Calculated properties

YTiGe (I4/mmm) by HSE06 hybrid DFT (remark: doubtful: it includes the strain energy of another functional's geometry) → formation energy -0.85 eV per atom
Zr2TaWSi2 (Pmn21) by r2SCAN meta-GGA → formation energy -0.77 eV per atom
Ag2 Ba1 S2 Se2 V1 (C2, No. 5) by mBEEF (remark: doubtful: it includes the strain energy of another functional's geometry) → formation energy -0.93 eV per atom
Pt2 Se10 Sn2 Ti1 (C2/m, No. 12) by rVV10 → formation energy -0.46 eV per atom
ZrPt2Se5Te (Cm), sheet, 1 layer by MACE-MPA-0+D3(BJ) (machine-learned potential) → formation energy -0.45 eV per atom
vanadium tetraphosphide (VP4) (C2/m, No. 12) by r2SCAN+rVV10 (remark: doubtful: it includes the strain energy of another functional's geometry) → formation energy -0.40 eV per atom
Au1 Pd8 Sn6 (R-3, No. 148) by r2SCAN meta-GGA (remark: doubtful: it includes the strain energy of another functional's geometry) → formation energy -0.40 eV per atom
NbWTi4Si2C8 (Pm) by HSE06 hybrid DFT → formation energy -0.07 eV per atom
In1 S1 Sc2 (R-3m, No. 166) by r2SCAN meta-GGA → formation energy -1.35 eV per atom
Al1 La3 Zn2 (P4/mmm, No. 123) by BEEF-vdW (remark: doubtful: it includes the strain energy of another functional's geometry) → formation energy -0.35 eV per atom
Nb1 Ta3 V3 (R-3, No. 148) by r2SCAN meta-GGA → formation energy 0.04 eV per atom
B1 O3 Tl1 (R-3c, No. 167) by MACE-MPA-0 (machine-learned potential) → formation energy -1.71 eV per atom
Y1 Zn2 Zr1 (P4/mmm, No. 123) by MACE-MPA-0 (machine-learned potential) → formation energy -0.29 eV per atom
Ca3Pd2Ga3Ge (P-62m) by HSE06 hybrid DFT (remark: doubtful: it includes the strain energy of another functional's geometry) → formation energy -0.65 eV per atom
Nb1 O6 Ta2 (P42/mnm, No. 136) by DFT-LDA (remark: doubtful: it includes the strain energy of another functional's geometry) → formation energy -3.05 eV per atom
Co2InSn2Pb (Cmmm) by HSE06 hybrid DFT (remark: doubtful: it includes the strain energy of another functional's geometry) → formation energy 0.27 eV per atom
As5 Ge1 (C2/m, No. 12) by RPA@r2SCAN (remark: doubtful: it includes the strain energy of another functional's geometry) → formation energy 0.17 eV per atom
Se1 Sn2 Te2 (R-3m, No. 166), freestanding sheet, 1 layer thick by r2SCAN+rVV10 → formation energy -0.24 eV per atom
alpha-iron sesquioxide (R-3c, No. 167) by AM05 (remark: doubtful: it includes the strain energy of another functional's geometry) → formation energy -1.07 eV per atom; vs lab value: formation enthalpy = -824.2 kJ/mol (haematite, 298.15 K)
RbMo3Se3 (P63/m) by r2SCAN+D3(BJ)-ATM → formation energy -0.84 eV per atom
Ti4WRu3 (P4/mmm) by r2SCAN+rVV10 → formation energy -0.62 eV per atom
ordered Hf0.5Ti0.5PtSe4 (C2, No. 5) by r2SCAN+D3(BJ) (remark: doubtful: it includes the strain energy of another functional's geometry) → formation energy -0.86 eV per atom
ordered Ta0.5Nb0.5NiPt (Pmm2, No. 25) by MS-PBEl (remark: doubtful: it includes the strain energy of another functional's geometry) → formation energy -0.53 eV per atom
Cd1 H5 K3 (I4/mcm, No. 140) by PBEsol+D3 → formation energy -0.31 eV per atom